We ran HSE on a Si_Ga-Fe_Ga pair in monoclinic Ga2O3 (charge +1, spin 5/2, on the Ga site with 4 O at a mean 1.84 Å and the Ga site with 6 O at a mean 2.00 Å, about Cs symmetry, nucleus: Ga with 4 O at 1.83 to 1.86 Å, 3.28 Å from the atom with the most spin, mean of 2 alike) (remark: the isotropic part lacks core polarization) and found that its ⁶⁹Ga A-tensor eigenvalue of least magnitude is 3.46 MHz, its intermediate-magnitude principal value of the ⁶⁹Ga hyperfine tensor is 4.09 MHz and its largest-magnitude principal value of the ⁶⁹Ga hyperfine tensor is 6.01 MHz.
We ran HSE on Cr_Ga in zinc-blende GaAs (F-43m) (charge -1, spin 2, about Cs symmetry, nucleus: Ga with 4 As at 2.41 to 2.46 Å, 4.07 Å from the atom with the most spin) (remark: the isotropic part lacks core polarization) and found that its ⁶⁹Ga A-tensor eigenvalue of least magnitude is 31.0 MHz, its intermediate-magnitude principal value of the ⁶⁹Ga hyperfine tensor is 31.0 MHz and its largest-magnitude principal value of the ⁶⁹Ga hyperfine tensor is 33.5 MHz.
We ran HSE on a Mg_Ga-Ca_Ga pair in wurtzite GaN (charge 0, spin 1, about C1 symmetry, nucleus: Ga with 4 N at 1.92 to 1.96 Å, 4.02 Å from the atom with the most spin) (remark: the isotropic part lacks core polarization) and found that its ⁶⁹Ga A-tensor eigenvalue of least magnitude is -48.5 MHz, its intermediate-magnitude principal value of the ⁶⁹Ga hyperfine tensor is -50.6 MHz and its largest-magnitude principal value of the ⁶⁹Ga hyperfine tensor is -51.5 MHz.
We ran HSE on Mg on Ga's site next to a vacancy of P in zinc-blende GaP (F-43m) (charge -3, spin 1/2, about Cs symmetry, nucleus: Ga with 4 P at 2.35 to 2.38 Å, 4.17 Å from the atom with the most spin, mean of 2 alike) (remark: the isotropic part lacks core polarization) and found that its ⁶⁹Ga A-tensor eigenvalue of least magnitude is 122 MHz, its intermediate-magnitude principal value of the ⁶⁹Ga hyperfine tensor is 124 MHz and its largest-magnitude principal value of the ⁶⁹Ga hyperfine tensor is 143 MHz.